Simulation summary

cubic BAs (space group F-43m, cubic), yttrium at the boron position (Y_B), neutral, Y relaxed off-center, resembling a vacancy-interstitial pair by r2SCAN + T-matrix and Boltzmann transport (remark: this method missed its lab check) → κL at 300 K with 1 × 10¹⁷ defects/cm³ 1400 W m⁻¹ K⁻¹, κ_lat(300 K) at a defect concentration of 1×10¹⁸ cm⁻³ 1060 W m⁻¹ K⁻¹, phonon contribution to the thermal conductivity at 300 K with 1 × 10¹⁹ defects per cm³ 371 W m⁻¹ K⁻¹, lattice heat conductivity for 1 × 10²⁰ defects per cubic centimetre at 300 K 93.6 W m⁻¹ K⁻¹